When Cr3FeAl4 in P4/mmm, No. 123 is calculated with WC (remark: not the ground state), the density of states within about 0.2 eV of the Fermi level is 0.746 states/eV per atom, the spin polarisation near the Fermi level is -50.57 % and the largest spin moment on one atom is 2.521 μB. We ran BLYP on AgPt2CoAl4 in Cmmm and found that its density of states within about 0.2 eV of the Fermi level is 0.358 states/eV per atom. We ran r2SCAN+D3(BJ) on VTe3 in Cmcm (at 0.5 GPa) and found that its density of states within about 0.2 eV of the Fermi level is 0.447 states/eV per atom. We ran OFR2 on IrMn7 in Fm-3m, No. 225 (remark: doubtful) and found that its density of states within about 0.2 eV of the Fermi level is 1.180 states/eV per atom, its spin polarisation near the Fermi level is 5.42 % and its largest spin moment on one atom is 2.615 μB.